With r²SCAN, we obtain for BiAlSiS4 (space group Ccce) a total magnetic moment per atom of 0.00 μ_B/atom.
With r2SCAN+D3, we obtain for AlSBr (space group Pna21) a phonon frequency with the largest IR intensity of 500 1/cm, a band strength A of the most intense infrared absorption of 369 km/mol per formula unit, a volume-normalised total infrared band strength of 9.66 km/mol per Å³, a strength of the most intense infrared absorption line normalised to the summed strength of all lines of 45 % and a highest zone-centre vibrational wavenumber excluding the longitudinal-optical (LO) shift of 599 1/cm.
With r2SCAN+U, we obtain for the lutetium manganese oxide Lu3Mn5O14 (space group R-3m) a formation energy from the elements of -2.63 eV atom⁻¹.
Calculations on the calcium palladium oxide Ca3Pd2O6 (space group C2/c) (gap: G0W0, wavelength: 193, period: 100, width: 30, height: 150) with Meep, on r2SCAN with the gap of G₀W₀@r2SCAN yield a 193 nm extinction ratio as a wire-grid polarizer of 38.6 dB and a transmission of the wire grid at 193 nm of 28 %.
Calculations on the thallium protactinium oxide TlPaO3 (space group Pm-3m) with r²SCAN yield a ρ_calc of 9.57 g/cc, a signed distance to the hull of all other phases (positive above) of -44 meV/atom and a cohesive energy per atom of 6.34 eV atom⁻¹.
Calculations on a (331)-oriented surface of niobium rhodium germanide Nb12RhGe3 (space group Fm-3) with r²SCAN yield an E_surf of 2.32 J m-2.
With anisotropic Eliashberg theory in PBEsol, we obtain for NaCl-type scandium monoxide a superconducting transition temperature from anisotropic Eliashberg theory of 18.3 K.
Calculations on Ba5PdHf4O14 (space group P4/m) with r2SCAN+rVV10 yield a calculated VBM–CBM gap of 2.66 eV.
With r²SCAN, we obtain for the barium tantalum niobium oxide BaTa3Nb5O14 (space group Pmc21) a formation energy from the elements of -2.84 eV atom⁻¹.
With r²SCAN, we obtain for Dy2Ni2Sn (space group P4/mbm) a G of 40 GPa and an elastic modulus (E) of 105 GPa.
With Boltzmann equation in PET-MAD, on a structure that the potential relaxed and DFT didn't, we obtain for the strontium palladium oxide SrPd3O6 (space group Cmmm) (temperature: 300) a coherence (tunnelling) conductivity normalised to total κ_L at 300 K (BTE, MLIP force constants) of 0.78 %, a four-phonon scattering fraction for heat-carrying phonons at 300 K (BTE, MLIP) of 5.7 %, a thermal-conductivity-weighted median phonon mean free path at 300 K from the BTE with a machine-learning interatomic potential of 131.7 nm, a phonon thermal conductivity along a at 300 K from the BTE with MLIP force constants of 27.87 W/(m·K), a lattice thermal conductivity κ_b at 300 K from BTE calculations with an ML potential of 24.93 W/(m·K) and a c-axis phonon thermal conductivity κ_ph at T = 300 K (Boltzmann transport equation, MLFF) of 30.67 W/(m·K).
Calculations on a (02-21)-oriented surface of bismuth iron gallium oxide Bi2FeGaO6 (space group R3) with r2SCAN+U yield an E_surf of 0.95 J m-2.
Calculations on WV2Zn3Ba3O14 (space group P321) (temperature: 300) with Boltzmann equation in PET-MAD, on a structure that the potential relaxed and DFT didn't yield a coherence (tunnelling) conductivity normalised to total κ_L at 300 K (BTE, MLIP force constants) of 26.79 %, a four-phonon scattering fraction for heat-carrying phonons at 300 K (BTE, MLIP) of 11.2 %, a thermal-conductivity-weighted median phonon mean free path at 300 K from the BTE with a machine-learning interatomic potential of 19.0 nm, a phonon thermal conductivity along a at 300 K from the BTE with MLIP force constants of 0.96 W/(m·K), a lattice thermal conductivity κ_b at 300 K from BTE calculations with an ML potential of 0.96 W/(m·K) and a c-axis phonon thermal conductivity κ_ph at T = 300 K (Boltzmann transport equation, MLFF) of 1.75 W/(m·K).
With r²SCAN, we obtain for the Li-Pd-Be-Al compound Li3Pd4Be16Al (space group P-43m) (spin-orbit: if heavy) an electrical resistivity due to phonon scattering at 300 K in the direction of highest conductivity (r²SCAN plus any spin-orbit coupling correction) of 13.89 micro-ohm cm, a maximum-to-minimum directional resistivity ratio from r2SCAN with any spin-orbit coupling correction of 1.00, a phonon-limited resistivity at 77 K from the Ziman formula (r2SCAN, including any spin-orbit correction) of 0.75 micro-ohm cm, a temperature coefficient of resistivity (TCR) due to electron-phonon scattering at 300 K of 0.510 % per K, a Drude relaxation time at 300 K (r2SCAN, with any spin-orbit correction) of 21.8 fs and an unscreened free-carrier plasma energy (r2SCAN meta-GGA, any SOC correction included) of 4.02 eV.
Calculations on pyrite-type SnN2 with HSE yield a calculated direct band gap of 2.61 eV.
With r²SCAN, we obtain for a (01-12)-oriented surface of Lu3SiSe2 (space group P-3m1) an E_surf of 0.74 J m-2.
With r²SCAN, we obtain for Si13C12N (space group R3) a ρ_calc of 3.27 g/cc, a signed distance to the hull of all other phases (positive above) of 48 meV/atom, a cohesive energy per atom of 6.35 eV atom⁻¹ and a N(E_F) of 0.06 per eV per atom.
With r2SCAN+U, we obtain for Ag4PbNiO6 (space group P312) a largest site-resolved magnetic moment of 1.65 μ_B, a net magnetization of 0.00 T, an absolute spin polarisation at the Fermi level of 0.00 % and a lowest energy among non-FM spin configurations, referenced to FM of -8 meV per magnetic atom.
With r2SCAN+rVV10, we obtain for a (110)-oriented surface of ordered Mg0.25Zn0.75Se (space group I-42m) an E_surf of 0.57 J m-2.
With r2SCAN+rVV10, we obtain for KNa3Mg2Si2S8 (space group P422) a total magnetic moment per atom of 0.00 μ_B/atom.
With r2SCAN+U, we obtain for the iron titanium niobium oxide FeTi3Nb2O12 (space group Cmmm) a total magnetic moment per atom of 0.00 μ_B/atom.
Calculations on HfTe2O6 (space group P21/c) with r2SCAN+rVV10 yield a formation energy from the elements of -2.02 eV atom⁻¹.
With rev-vdW-DF2, we obtain for Bi3PTe2Br2 (space group R3m) a formation energy from the elements of -0.33 eV atom⁻¹.
Calculations on sodium phosphide (space group P213) (temperature: 600, bands: hse06, doping: 21) with r2SCAN's bands fitted to HSE06's (with spin-orbit coupling) yield a band gap E_g used in the calculation (HSE06 including spin–orbit interaction, overlap counted as negative) of 1.27 eV.